DFT results

According to LDA, AgF6NiRb2 [Fm-3m] has a calculated band-gap energy of 0.00 eV.